Relaxed structures from a DFT study of the reaction H2 → H* + H* (dissociative adsorption) on bare Cu(100)

They can include metastable forms and reference structures, such as a clean host or a free molecule. Learned potentials proposed many of the starting structures, and made any amorphous part.

A slab (Cu64H2), relaxed in r2SCAN+rVV10 with the first 32 atoms held:
66
Lattice="10.07 0 0 0 10.07 0 0 0 22.5" pbc="T T F"
Cu 1.259 1.259 6
Cu 3.776 1.259 6
Cu 6.294 1.259 6
Cu 8.811 1.259 6
Cu 1.259 3.776 6
Cu 3.776 3.776 6
Cu 6.294 3.776 6
Cu 8.811 3.776 6
Cu 1.259 6.294 6
Cu 3.776 6.294 6
Cu 6.294 6.294 6
Cu 8.811 6.294 6
Cu 1.259 8.811 6
Cu 3.776 8.811 6
Cu 6.294 8.811 6
Cu 8.811 8.811 6
Cu 0 0 7.78
Cu 2.518 0 7.78
Cu 5.035 0 7.78
Cu 7.552 0 7.78
Cu 0 2.518 7.78
Cu 2.518 2.518 7.78
Cu 5.035 2.518 7.78
Cu 7.552 2.518 7.78
Cu 0 5.035 7.78
Cu 2.518 5.035 7.78
Cu 5.035 5.035 7.78
Cu 7.552 5.035 7.78
Cu 0 7.552 7.78
Cu 2.518 7.552 7.78
Cu 5.035 7.552 7.78
Cu 7.552 7.552 7.78
Cu 1.27 1.27 9.593
Cu 3.764 1.271 9.595
Cu 6.294 1.255 9.57
Cu 8.812 1.256 9.571
Cu 1.271 3.765 9.595
Cu 3.765 3.765 9.593
Cu 6.292 3.779 9.571
Cu 8.811 3.78 9.57
Cu 1.255 6.295 9.57
Cu 3.778 6.293 9.572
Cu 6.296 6.296 9.575
Cu 8.809 6.295 9.577
Cu 1.256 8.813 9.572
Cu 3.779 8.811 9.57
Cu 6.295 8.81 9.577
Cu 8.808 8.809 9.575
Cu 0 0 11.304
Cu 5.034 0 11.306
Cu 7.552 0.003 11.31
Cu 5.062 2.515 11.304
Cu 7.552 2.518 11.308
Cu 10.043 2.52 11.304
Cu 0.001 5.035 11.306
Cu 5.035 5.035 11.304
Cu 7.553 5.032 11.31
Cu 2.515 5.062 11.304
Cu 0.003 7.553 11.31
Cu 2.517 7.553 11.308
Cu 5.032 7.553 11.31
Cu 7.552 7.553 11.316
Cu 2.519 10.043 11.305
Cu 2.518 2.518 11.425
H 2.795 2.239 13.195
H 2.243 2.801 13.195

A slab (Cu64H2), relaxed in r2SCAN+rVV10 with the first 32 atoms held:
66
Lattice="10.07 0 0 0 10.07 0 0 0 22.5" pbc="T T F"
Cu 1.259 1.259 6
Cu 3.776 1.259 6
Cu 6.294 1.259 6
Cu 8.811 1.259 6
Cu 1.259 3.776 6
Cu 3.776 3.776 6
Cu 6.294 3.776 6
Cu 8.811 3.776 6
Cu 1.259 6.294 6
Cu 3.776 6.294 6
Cu 6.294 6.294 6
Cu 8.811 6.294 6
Cu 1.259 8.811 6
Cu 3.776 8.811 6
Cu 6.294 8.811 6
Cu 8.811 8.811 6
Cu 0 0 7.78
Cu 2.518 0 7.78
Cu 5.035 0 7.78
Cu 7.552 0 7.78
Cu 0 2.518 7.78
Cu 2.518 2.518 7.78
Cu 5.035 2.518 7.78
Cu 7.552 2.518 7.78
Cu 0 5.035 7.78
Cu 2.518 5.035 7.78
Cu 5.035 5.035 7.78
Cu 7.552 5.035 7.78
Cu 0 7.552 7.78
Cu 2.518 7.552 7.78
Cu 5.035 7.552 7.78
Cu 7.552 7.552 7.78
Cu 1.258 1.259 9.577
Cu 3.777 1.259 9.577
Cu 6.294 1.258 9.578
Cu 8.811 1.258 9.577
Cu 1.26 3.777 9.58
Cu 3.776 3.777 9.58
Cu 6.294 3.776 9.577
Cu 8.811 3.775 9.577
Cu 1.259 6.293 9.578
Cu 3.776 6.293 9.578
Cu 6.294 6.294 9.577
Cu 8.811 6.294 9.577
Cu 1.258 8.812 9.577
Cu 3.777 8.812 9.577
Cu 6.294 8.811 9.577
Cu 8.811 8.812 9.577
Cu 0 0 11.313
Cu 2.517 -0.001 11.313
Cu 5.035 0 11.313
Cu 7.552 0 11.314
Cu 0 2.517 11.313
Cu 2.518 2.515 11.312
Cu 5.035 2.518 11.314
Cu 7.553 2.518 11.313
Cu 2.518 5.034 11.32
Cu 5.038 5.035 11.312
Cu 7.553 5.035 11.313
Cu 10.068 5.035 11.311
Cu 0 7.552 11.312
Cu 2.518 7.555 11.31
Cu 5.035 7.552 11.313
Cu 7.553 7.552 11.313
H 2.718 5.538 14.012
H 2.301 5.209 14.536

A slab (Cu64H2), relaxed in r2SCAN+rVV10 with the first 32 atoms held:
66
Lattice="10.07 0 0 0 10.07 0 0 0 22.5" pbc="T T F"
Cu 1.259 1.259 6
Cu 3.776 1.259 6
Cu 6.294 1.259 6
Cu 8.811 1.259 6
Cu 1.259 3.776 6
Cu 3.776 3.776 6
Cu 6.294 3.776 6
Cu 8.811 3.776 6
Cu 1.259 6.294 6
Cu 3.776 6.294 6
Cu 6.294 6.294 6
Cu 8.811 6.294 6
Cu 1.259 8.811 6
Cu 3.776 8.811 6
Cu 6.294 8.811 6
Cu 8.811 8.811 6
Cu 0 0 7.78
Cu 2.518 0 7.78
Cu 5.035 0 7.78
Cu 7.552 0 7.78
Cu 0 2.518 7.78
Cu 2.518 2.518 7.78
Cu 5.035 2.518 7.78
Cu 7.552 2.518 7.78
Cu 0 5.035 7.78
Cu 2.518 5.035 7.78
Cu 5.035 5.035 7.78
Cu 7.552 5.035 7.78
Cu 0 7.552 7.78
Cu 2.518 7.552 7.78
Cu 5.035 7.552 7.78
Cu 7.552 7.552 7.78
Cu 1.259 1.259 9.574
Cu 3.777 1.259 9.575
Cu 6.294 1.258 9.573
Cu 8.811 1.258 9.574
Cu 1.26 3.775 9.576
Cu 3.776 3.776 9.576
Cu 6.296 3.776 9.575
Cu 8.811 3.776 9.574
Cu 1.258 6.294 9.573
Cu 3.777 6.293 9.574
Cu 6.294 6.294 9.574
Cu 8.812 6.294 9.575
Cu 1.259 8.81 9.573
Cu 3.776 8.81 9.574
Cu 6.293 8.811 9.573
Cu 8.811 8.81 9.575
Cu 0.001 0 11.307
Cu 5.035 -0.001 11.307
Cu 7.553 -0.001 11.305
Cu 2.518 2.516 11.316
Cu 5.037 2.517 11.306
Cu 7.553 2.517 11.307
Cu 10.069 2.517 11.305
Cu 0.002 5.035 11.305
Cu 2.519 5.036 11.305
Cu 5.037 5.035 11.308
Cu 7.554 5.035 11.307
Cu 2.515 7.552 11.307
Cu 5.034 7.552 11.306
Cu 7.551 7.552 11.308
Cu 10.068 7.552 11.306
Cu 2.517 10.068 11.304
H 2.941 2.141 14.044
H 2.493 2.595 14.431

A slab (Cu64H2), relaxed in r2SCAN+rVV10 with the first 32 atoms held:
66
Lattice="10.07 0 0 0 10.07 0 0 0 22.5" pbc="T T F"
Cu 1.259 1.259 6
Cu 3.776 1.259 6
Cu 6.294 1.259 6
Cu 8.811 1.259 6
Cu 1.259 3.776 6
Cu 3.776 3.776 6
Cu 6.294 3.776 6
Cu 8.811 3.776 6
Cu 1.259 6.294 6
Cu 3.776 6.294 6
Cu 6.294 6.294 6
Cu 8.811 6.294 6
Cu 1.259 8.811 6
Cu 3.776 8.811 6
Cu 6.294 8.811 6
Cu 8.811 8.811 6
Cu 0 0 7.78
Cu 2.518 0 7.78
Cu 5.035 0 7.78
Cu 7.552 0 7.78
Cu 0 2.518 7.78
Cu 2.518 2.518 7.78
Cu 5.035 2.518 7.78
Cu 7.552 2.518 7.78
Cu 0 5.035 7.78
Cu 2.518 5.035 7.78
Cu 5.035 5.035 7.78
Cu 7.552 5.035 7.78
Cu 0 7.552 7.78
Cu 2.518 7.552 7.78
Cu 5.035 7.552 7.78
Cu 7.552 7.552 7.78
Cu 3.777 3.78 9.524
Cu 3.777 6.288 9.525
Cu 1.272 1.273 9.587
Cu 3.778 1.258 9.566
Cu 6.28 1.272 9.588
Cu 8.812 1.259 9.577
Cu 1.272 3.789 9.588
Cu 6.285 3.788 9.588
Cu 8.812 3.776 9.571
Cu 1.269 6.282 9.586
Cu 6.282 6.28 9.587
Cu 8.813 6.294 9.571
Cu 1.273 8.798 9.588
Cu 3.776 8.811 9.566
Cu 6.279 8.797 9.587
Cu 8.812 8.812 9.577
Cu 0.004 0 11.308
Cu 2.524 0 11.304
Cu 7.55 0 11.305
Cu 0.005 2.522 11.307
Cu 2.534 2.533 11.348
Cu 5.019 2.532 11.349
Cu 7.55 2.521 11.307
Cu 0.006 5.035 11.308
Cu 7.552 5.035 11.309
Cu 0.002 7.549 11.307
Cu 2.53 7.538 11.346
Cu 5.018 7.535 11.346
Cu 7.548 7.549 11.307
Cu 5.029 10.068 11.305
Cu 2.541 5.036 11.39
Cu 5.016 5.033 11.393
H 3.789 3.686 11.982
H 3.782 6.375 11.977

A slab (Cu64H2), relaxed in r2SCAN+rVV10 with the first 32 atoms held:
66
Lattice="10.07 0 0 0 10.07 0 0 0 22.5" pbc="T T F"
Cu 1.259 1.259 6
Cu 3.776 1.259 6
Cu 6.294 1.259 6
Cu 8.811 1.259 6
Cu 1.259 3.776 6
Cu 3.776 3.776 6
Cu 6.294 3.776 6
Cu 8.811 3.776 6
Cu 1.259 6.294 6
Cu 3.776 6.294 6
Cu 6.294 6.294 6
Cu 8.811 6.294 6
Cu 1.259 8.811 6
Cu 3.776 8.811 6
Cu 6.294 8.811 6
Cu 8.811 8.811 6
Cu 0 0 7.78
Cu 2.518 0 7.78
Cu 5.035 0 7.78
Cu 7.552 0 7.78
Cu 0 2.518 7.78
Cu 2.518 2.518 7.78
Cu 5.035 2.518 7.78
Cu 7.552 2.518 7.78
Cu 0 5.035 7.78
Cu 2.518 5.035 7.78
Cu 5.035 5.035 7.78
Cu 7.552 5.035 7.78
Cu 0 7.552 7.78
Cu 2.518 7.552 7.78
Cu 5.035 7.552 7.78
Cu 7.552 7.552 7.78
Cu 3.788 1.268 9.536
Cu 6.284 3.766 9.536
Cu 1.258 1.259 9.57
Cu 6.293 1.259 9.566
Cu 8.795 1.275 9.591
Cu 1.274 3.763 9.589
Cu 3.778 3.774 9.569
Cu 8.811 3.777 9.572
Cu 1.26 6.293 9.569
Cu 3.791 6.276 9.59
Cu 6.295 6.293 9.571
Cu 8.801 6.283 9.595
Cu 1.271 8.823 9.595
Cu 3.775 8.81 9.571
Cu 6.278 8.828 9.59
Cu 8.81 8.813 9.57
Cu 0 0.006 11.309
Cu 2.529 0.011 11.345
Cu 7.546 0.008 11.308
Cu 0 2.518 11.308
Cu 2.535 2.503 11.348
Cu 0.005 5.031 11.306
Cu 2.527 5.026 11.31
Cu 5.053 5.013 11.349
Cu 7.546 5.027 11.345
Cu 2.521 7.55 11.307
Cu 5.035 7.551 11.307
Cu 7.546 7.556 11.308
Cu 10.069 7.553 11.304
Cu 5.02 0.018 11.35
Cu 5.034 2.514 11.394
Cu 7.53 2.535 11.35
H 3.82 1.279 11.983
H 6.267 3.723 11.984

A slab (Cu64H2), relaxed in r2SCAN+rVV10 with the first 32 atoms held:
66
Lattice="10.07 0 0 0 10.07 0 0 0 22.5" pbc="T T F"
Cu 1.259 1.259 6
Cu 3.776 1.259 6
Cu 6.294 1.259 6
Cu 8.811 1.259 6
Cu 1.259 3.776 6
Cu 3.776 3.776 6
Cu 6.294 3.776 6
Cu 8.811 3.776 6
Cu 1.259 6.294 6
Cu 3.776 6.294 6
Cu 6.294 6.294 6
Cu 8.811 6.294 6
Cu 1.259 8.811 6
Cu 3.776 8.811 6
Cu 6.294 8.811 6
Cu 8.811 8.811 6
Cu 0 0 7.78
Cu 2.518 0 7.78
Cu 5.035 0 7.78
Cu 7.552 0 7.78
Cu 0 2.518 7.78
Cu 2.518 2.518 7.78
Cu 5.035 2.518 7.78
Cu 7.552 2.518 7.78
Cu 0 5.035 7.78
Cu 2.518 5.035 7.78
Cu 5.035 5.035 7.78
Cu 7.552 5.035 7.78
Cu 0 7.552 7.78
Cu 2.518 7.552 7.78
Cu 5.035 7.552 7.78
Cu 7.552 7.552 7.78
Cu 1.264 3.776 9.526
Cu 3.773 3.776 9.524
Cu 1.272 1.27 9.588
Cu 3.764 1.27 9.587
Cu 6.28 1.272 9.588
Cu 8.825 1.272 9.589
Cu 6.294 3.776 9.568
Cu 8.811 3.776 9.567
Cu 1.272 6.283 9.588
Cu 3.764 6.282 9.588
Cu 6.28 6.281 9.588
Cu 8.825 6.281 9.589
Cu 1.259 8.811 9.571
Cu 3.776 8.811 9.571
Cu 6.294 8.811 9.578
Cu 8.811 8.811 9.577
Cu 0.004 0.004 11.306
Cu 2.517 0.004 11.309
Cu 5.031 0.003 11.307
Cu 7.553 0.004 11.307
Cu 0.018 2.533 11.345
Cu 5.023 2.529 11.345
Cu 7.554 2.524 11.305
Cu 0.017 5.02 11.346
Cu 5.022 5.023 11.346
Cu 7.554 5.029 11.304
Cu 0.003 7.549 11.307
Cu 2.517 7.548 11.309
Cu 5.03 7.55 11.307
Cu 7.552 7.549 11.307
Cu 2.522 2.54 11.393
Cu 2.521 5.01 11.393
H 1.189 3.775 11.974
H 3.855 3.775 11.974

A slab (Cu64H2), relaxed in r2SCAN+rVV10 with the first 32 atoms held:
66
Lattice="10.07 0 0 0 10.07 0 0 0 22.5" pbc="T T F"
Cu 1.259 1.259 6
Cu 3.776 1.259 6
Cu 6.294 1.259 6
Cu 8.811 1.259 6
Cu 1.259 3.776 6
Cu 3.776 3.776 6
Cu 6.294 3.776 6
Cu 8.811 3.776 6
Cu 1.259 6.294 6
Cu 3.776 6.294 6
Cu 6.294 6.294 6
Cu 8.811 6.294 6
Cu 1.259 8.811 6
Cu 3.776 8.811 6
Cu 6.294 8.811 6
Cu 8.811 8.811 6
Cu 0 0 7.78
Cu 2.518 0 7.78
Cu 5.035 0 7.78
Cu 7.552 0 7.78
Cu 0 2.518 7.78
Cu 2.518 2.518 7.78
Cu 5.035 2.518 7.78
Cu 7.552 2.518 7.78
Cu 0 5.035 7.78
Cu 2.518 5.035 7.78
Cu 5.035 5.035 7.78
Cu 7.552 5.035 7.78
Cu 0 7.552 7.78
Cu 2.518 7.552 7.78
Cu 5.035 7.552 7.78
Cu 7.552 7.552 7.78
Cu 3.777 1.258 9.519
Cu 3.776 6.293 9.52
Cu 1.258 1.258 9.566
Cu 6.294 1.259 9.567
Cu 8.811 1.259 9.577
Cu 1.285 3.776 9.605
Cu 3.776 3.776 9.567
Cu 6.267 3.777 9.607
Cu 8.812 3.776 9.568
Cu 1.258 6.293 9.567
Cu 6.295 6.294 9.567
Cu 8.812 6.294 9.578
Cu 1.286 8.811 9.606
Cu 3.776 8.81 9.566
Cu 6.266 8.811 9.606
Cu 8.811 8.811 9.568
Cu 0.004 0.001 11.304
Cu 2.533 0.01 11.342
Cu 5.017 0.011 11.343
Cu 7.548 0.001 11.302
Cu 0.005 2.515 11.302
Cu 2.533 2.504 11.342
Cu 5.02 2.509 11.341
Cu 7.549 2.517 11.303
Cu 0.005 5.036 11.302
Cu 2.533 5.041 11.341
Cu 5.018 5.047 11.343
Cu 7.549 5.036 11.303
Cu 2.534 7.54 11.342
Cu 5.019 7.542 11.343
Cu 0.005 7.551 11.302
Cu 7.548 7.552 11.303
H 3.771 1.243 11.949
H 3.793 6.299 11.949
